[r²SCAN+rVV10] a-SiO2 surface at a coverage of 4.1 OH/nm², band of the antisymmetric N-C stretch of CH3 bonded to N (mixed with the rock of CH3 bonded to N; one mode per cell) at the reacting site before the step O-H* + O-Hf(C5H5)(NMe2)2* → (O)2Hf(C5H5)(NMe2)* + HNMe2 (earlier: HfCp(NMe2)3 binds at O-H and loses NMe2 as HNMe2), supercell cross-section 1.5 nm² (remark: one small patch, and a learned potential made the glass): mean length of the stretching bonds = 1.455 Å, Cartesian force constant between the bond's two atoms (along the bond) = 19.6 eV/Å², share of the named motion in the band = 47 %
[r²SCAN+rVV10] otherwise H-covered Si(001)-2×1, band of the antisymmetric Si-H stretch of SiH3 bonded to Ge (4 modes per cell) at the reacting site after the step Si2H6(g) → SiH3* + SiH3* (at neighbouring atoms of two dimers in one row (bare Ge and bare Ge)), 2.4 nm² cell (remark: the product may have lower forms): mean length of the stretching bonds = 1.485 Å, Cartesian force constant between the bond's two atoms (along the bond) = 16.7 eV/Å²